{"formula": "(101)-oriented alpha-cristobalite SiO2 with 4.9 surface NH2 sites per nm²", "case": "band of the Si-N stretch of NH2 bonded to Si (mixed with the motion of the slab's own bonds; 7 modes per cell) at the reacting site before the step N-H* + HfCl4 → N-HfCl3* + HCl, 1.6 nm² surface cell", "xc": "rev-vdW-DF2", "remark": "one of several forms of this termination", "average length of the bonds undergoing the stretching vibration [Å]": 1.719}